Computed values

HSE06 ΔSCF on r2SCAN geometries gives an O atom (neighbours Zn at 1.91 Å (which has 4 O), Zn at 2.04 Å (4 O), In at 2.18 Å (6 O), In at 2.25 Å (5 O)) in underdense amorphous InGaZnO4 of density 5.53 g/cm³ (no defects, quench #1) (remark: not checked against measurements; a learned potential made the glass) a core-level O 1s binding-energy shift (relative to its element's mean in the defect-free film) of -0.35 eV. transition-state theory on r2SCAN+rVV10 gives bis(cyclopentadienyl)dimethylhafnium adsorbed on a full inhibitor layer of (dimethylamino)trimethylsilane (bound by SiMe3(NMe2) + H* → SiC3H9* + C2H7N; 2.8 per nm²) on amorphous SiO2 surface with an OH density of 4.1 nm⁻² (at a gas pressure of 10 Pa, in a 1.45 nm² simulation cell) (remark: not checked against measurements; one patch of a glass that a learned potential made; the slab has a lower form; with estimated vibrations) a log10 of the equilibrium fractional coverage by the intact molecule, ignoring reactions (250 °C) of -9.2.